Computed values

Sn2ZnNi (P-3m1), at 5 GPa by PET-OMat-S (machine-learned potential) → lowest Γ-point phonon frequency excluding acoustic modes (imaginary reported as negative) 116.1 cm-1
HfTeO4 (Cmmm) by MACE-MPA-0 (machine-learned potential) → formation enthalpy -2.3 eV per atom